Calculated properties

The band of the skeletal bend at Si bonded to three C and O (mixed with the skeletal bend at In bonded to six O; antisymmetric In-O stretch of O bonded to two In and Si; the higher in wavenumber of 2 such; one mode per cell) at the reacting site after the step O-H* + SiMe3(NMe2) → O-SiMe3* + HNMe2 on In2O3(111) (bixbyite, hydroxylated, 3.4 bridging OH/nm²) (supercell cross-section 1.8 nm²) was studied in GGA-PBEsol (remark: not checked against measurements; the product may have lower forms; less sure, as it couples to atoms that were held), where its infrared intensity per cell for polarization perpendicular to the surface equals 0.4 km/mol.
Within r²SCAN molecular dynamics, the recoil ejection of SiF from the surface of Si0.5Ge0.5(100)-(2×1), with one H on each dimer atom, then modified (H replaced by F: 3.3 per nm²) (kick along the outward normal to the group SiF as a whole, which has 3 Si-Ge bonds to the surface and whose Si lies 1.52 Å below the highest atom, 1.22 nm² cell at 0 K, one trajectory after a recoil of 7.502 eV) is found to have a mag. moment on the SiF (atomic spheres, 107.8 fs) of 0.17 μ_B, a mag. moment on the SiF (atomic spheres, 134.8 fs) of 0.21 μ_B and a mag. moment on the SiF (atomic spheres, 166.3 fs) of 0.23 μ_B.
Within RPBE on rescaled PBEsol geometries, a large monolayer island on the (10-10) surface of Ru (P63/mmc) (unreconstructed, Wulff shape at 0 K from the step along [-12-10] and the step along [0001]) (remark: the same calculation in r2SCAN+rVV10 missed its lab check) is found to have a ratio of maximum to minimum island width of 2.90, a total length of steps along [-12-10], normalized to the island perimeter of 73 % and a total length of steps along [0001], normalized to the island perimeter of 27 %.
Within r²SCAN, a TiN(001)/a-Ta2O5/TiN(001) stack with 5.2 additional O atoms per nm² (interface number 1) (remark: one small model of the interface; the same calculation in HSE06 failed its lab check on electron barriers) is found to have a hole Schottky barrier height at the metal/oxide interface of 2.63 eV.
vacancy-compensated Ni-doped Pca2₁ HfO2, Ni on 6.25% of cation sites and vacancies on 3.12% of O sites (stress-free, single Hf30Ni2O62 special quasirandom structure, collective polarization reversal through the nonpolar tetragonal intermediate) was studied in HSE06 on r²SCAN+rVV10 geometries (remark: the tetragonal structure is distorted), where its calculated Eg (at the transition state) equals 4.40 eV.
P21/c ZrO2 co-doped with 3.12% Nb on the cation sublattice and 1.56% N on the anion sublattice (relaxed lattice parameters and positions (zero stress), one Zr31NbO63N SQS, no configurational averaging) was studied in LDA, where its direction-averaged clamped-strain static permittivity equals 20.0, its lowest principal static κ at fixed strain equals 16.1, its intermediate principal component of the static permittivity tensor (clamped) equals 21.1 and its largest principal static dielectric constant at fixed strain equals 22.8.
Within r²SCAN + Boltzmann transport with a constant mean free path, HfAg (P4/nmm) (r2SCAN structure) (remark: this method missed its lab check) is found to have an effective carrier density derived from the magnitude of the averaged Hall coefficient at 295 K of 5.36 ×10²² cm⁻³ and a Hall mobility per nm of mean free path at 295 K of 0.844 cm2/V·s.
Within transition-state theory on r²SCAN+rVV10, the reaction MoCl5 → MoCl5* (between the inhibitors) at a full inhibitor layer of butanethiol (bound by BuSH → C4H9S* + ½ H2; 5.9 per nm²), less one molecule per cell, on clean (110) facet of Mo (A = 1.54 nm², P = 10 Pa) (remark: not checked against measurements; from a constrained structure, not a true saddle; the adsorbed precursor is ionized, so this holds only at about one per cell; the inhibitors move aside, over an unknown barrier; the top may be a constrained point on the way into the layer; with estimated vibrations) is found to have a log10(net TOF / s⁻¹) at 250 °C, without competing reactions of 4.1, a log10(net TOF / s⁻¹) at 400 °C, without competing reactions of 4.1 and a log10(net TOF / s⁻¹) at 550 °C, without competing reactions of 4.0.
Within DD-r²SCAN, Zn on Ga's site next to interstitial H in InGaZnO4 (P2/m) (with its cations ordered, in its lowest form at each charge) (remark: not checked against measurements) is found to have a relaxation volume (charge state +1, electron reservoir at the VBM) of 9.9 Å3 and a charge-state +1 relaxation volume, Fermi level pinned to the conduction band edge of 13.5 Å3.
one excess Na atom in hydrogenated a-SiCN at 39 at.% H (ground-state site in each structural model, averaged over models) was studied in PBEsol on r²SCAN geometries (remark: not checked against measurements; the glass is a bond-switching model; charge or spin leaves the guest in some cells), where its (+/0) donor level above the valence band equals 2.71 eV.
A neutral Sn atom on Si's site in clean Si(001)-2×1 at an in-plane strain of +1.5% (periodic surface cell, 2.44 nm²) was studied in r²SCAN+rVV10 (remark: this method missed its lab check), where its layer-9-to-top-layer segregation energy, negative values favour segregation equals -0.90 eV, its E_seg, 9th → 2nd layer (negative if favorable) equals -0.29 eV, its segregation energy from the ninth to the third atomic layer (between the dimer rows), negative if favourable equals -0.36 eV, its E_seg(9→4), inter-row site, negative = favourable equals -0.26 eV, its fourth-layer segregation energy under a dimer row, referenced to the ninth layer, negative if favourable equals 0.15 eV and its ΔE_seg (L9 → L6), <0 favourable equals -0.02 eV.
N-vacancy defect near the interface between Si4O5N2 and Si(001) (at a depth of 0.4 Å in amorphous Si4O5N2 from interface 1, 3-fold coordinated by Si) was studied in HSE06 (remark: one site in one model; one charge is only metastable; this method missed its lab check), where its ε(0/-1) − E_VBM, Si equals 1.27 eV, its trap depth below the Si conduction band, 0/-1 transition equals -0.15 eV, its Fermi level above the amorphous Si4O5N2 VBM at which charge states 0 and -1 have equal formation energy equals 3.75 eV and its Ec − E(0/-1), amorphous Si4O5N2 equals 2.25 eV.